At the r2SCAN on HSE06 geometries level, a boron–vacancy defect pair (B_Si–V_N) in β-Si3N4 (charge +1, spin 1/2, on the N site with 3 Si at a mean 1.73 Å, about Cs symmetry, nucleus: N with 3 Si at 1.70 to 1.76 Å, 1.7 Å from the atom with the most spin, mean of 2 alike) (remark: this charge is never the stable one; in a test radical the isotropic part was over 25% off the all-electron value) shows a ¹⁴N isotropic hyperfine coupling constant of 7.42 MHz and a nitrogen-14 anisotropic hyperfine parameter (A∥ − a)/2 of 1.50 MHz.